crystal & space group & case & theory & result & lab value \\
\hline
monoclinic HfVO4 & P2/c, monoclinic & - & r²SCAN+U with the gap of HSE06, with independent particles & film extinction coefficient at 365 nm 0.03; Re(ñ) of the film at 365 nm 2.46 & - \\
tetragonal In2GaAs3 & I-4m2, tetragonal & - & r²SCAN+rVV10 with the gap of HSE06, with independent particles & film extinction coefficient at 193 nm 2.65; Re(ñ) of the film at 193 nm 1.54 & - \\
AgAlGeTe4 & I-4 & - & at 0 K, r²SCAN+rVV10 & maximum rij^S 10.67 pm/V; largest n³r at constant strain 347.6 pm/V; maximum clamped electro-optic figure of merit n³r/ε (ε along the field) 28.76 pm/V & - \\
Ni5ZrO4(BO3)2 & Pnma & - & r²SCAN+U & largest local moment 1.70 μB; saturation magnetisation μ_0M_s 0.00 T; magnetic energy difference ΔE = E_other − EFM (lowest-energy other order) -16 meV per magnetic atom & - \\
tetragonal HgCd4O5 & I4/m, tetragonal & - & r²SCAN+rVV10 & width of the energy window where the principal components of Re ε differ in sign 0.00 eV; metric chroma (C*) 0.0; CIELAB lightness 56; CIELAB red–green component 0.00; CIELAB b* 0.0; total solar absorptance of a smooth, flat surface 79 % & - \\
TlRhTe2 & P-3m1 & - & r²SCAN, intrinsic part, bands filled at 300 K & r2SCAN spin Hall conductivity with spin polarization parallel to the spin current 49 ħ/e S/cm; spin Hall conductivity (r2SCAN) 11 ħ/e S/cm & - \\
Zn4Te3S & P-43m & - & r2SCAN & magnetization M 0.00 μB/atom & - \\
Cs2SiAs2 & Ibam & - & r2SCAN & formation energy per atom -0.61 eV atom⁻¹ & - \\
Zn2SiO4-III & - & - & DD-r²SCANH with spin-orbit coupling & calculated band gap Eg 6.59 eV & Zn2SiO4 (willemite, R-3): band gap = 5.4 eV \\
orthorhombic CaZnS2 & Pmn2_1, orthorhombic & - & r²SCAN+rVV10 & mass density 3.37 g/cm³; formation energy ΔEcp relative to the most competing phases 137 meV/atom; cohesive energy Ec 4.11 eV atom⁻¹ & - \\
rhombohedral MgZrO3 & R-3, rhombohedral & temperature: 300 & r2SCAN & maximum directional lattice thermal conductivity at 300 K from the Boltzmann transport equation with r2SCAN 9.29 W m-1 K-1; mean κ_lat at 300 K with no phonon–isotope scattering (r2SCAN phonon BTE) 9.09 W m-1 K-1; Γ_4ph/Γ_total of heat-carrying phonons at 300 K (r2SCAN, BTE) 4.2 %; r2SCAN BTE mean free path Λ50 at 50% thermal conductivity accumulation at 300 K 61.2 nm; κL along a at 300 K (BTE, r2SCAN) 8.79 W m-1 K-1; lattice contribution to the thermal conductivity along b at 300 K (Boltzmann transport, r2SCAN meta-GGA) 8.79 W m-1 K-1 & - \\
tetragonal Ta4FeGa & P4/mcc, tetragonal & - & r2SCAN & second-highest principal plasma energy divided by the highest 0.88; total solar absorptance of a smooth, flat surface 43 %; visible light transmission (VLT) at 10 nm film thickness 17.5 %; negative of the ratio of the real to the imaginary part of the permittivity at 555 nm 0.00; reflectivity at 555 nm 55 %; ΔR between polarizations at 555 nm 0 points & - \\
hexagonal MoRu3 & P6_3/mmc, hexagonal & - & PBEsol with the coupling to phonons & γ 15.62 mJ/(mol K²) & - \\
Be2PbSiP4 & I-4 & - & r2SCAN & maximum directional lattice thermal conductivity at 300 K from the Boltzmann transport equation with r2SCAN 30.25 W m-1 K-1 & - \\
Ge2TeS2 & Cc & - & strained cells' levels (r²SCAN, without spin-orbit coupling) & deformation potential E_def of the valence band 1.9 eV & - \\
monoclinic Er2PdGa3 & Cm, monoclinic & - & r2SCAN & formation energy per atom -0.84 eV atom⁻¹ & - \\
orthorhombic LaRhSe3 & Pnma, orthorhombic & - & HSE06 & calculated band gap Eg 0.71 eV & - \\
monoclinic Cu2MgSiSe3S & Cm, monoclinic & - & r²SCAN+rVV10 & mass density 4.48 g/cm³; formation energy ΔEcp relative to the most competing phases 26 meV/atom; cohesive energy Ec 3.94 eV atom⁻¹ & - \\
orthorhombic Tm2Co3Ga9 & Cmcm, orthorhombic & - & r2SCAN & V/N 15.1 A^3/atom & - \\
tetragonal Sr2CoSi2O7 & P-42_1m, tetragonal & - & HSE06, on the structure from r²SCAN+U, of the electrons alone, at long wavelengths & double refraction 0.023; refractive index 1.674 & refractive index = 1.6766 (at 589 nm, greatest principal value) \\
monoclinic LuP3O9 & Cc, monoclinic & - & r²SCAN+rVV10 & ε(0) 5.7 & - \\
rhombohedral Sc4Zr3O12 & R3, rhombohedral & - & r2SCAN & K0 199 GPa & - \\
orthorhombic BaCdO2 & Pnma, orthorhombic & - & r2SCAN & κL along a at 300 K (BTE, r2SCAN) 3.48 W m-1 K-1; lattice contribution to the thermal conductivity along b at 300 K (Boltzmann transport, r2SCAN meta-GGA) 4.01 W m-1 K-1; κL,c(300 K) from DFT (r2SCAN) + phonon BTE 3.48 W m-1 K-1; r2SCAN BTE mean free path Λ50 at 50% thermal conductivity accumulation at 300 K 22.2 nm; mean κ_lat at 300 K with no phonon–isotope scattering (r2SCAN phonon BTE) 3.68 W m-1 K-1; Γ_4ph/Γ_total of heat-carrying phonons at 300 K (r2SCAN, BTE) 6.6 % & - \\
brownmillerite-type Sr2In2O5 & - & - & r2SCAN & ε_inf 3.86; wavenumber of the lowest optical phonon at the Γ point 77 cm⁻¹; frequency of the highest optical mode at the Γ point (LO–TO splitting included) 687 cm⁻¹; average polar-mode frequency ⟨ω⟩ 194 cm⁻¹ & - \\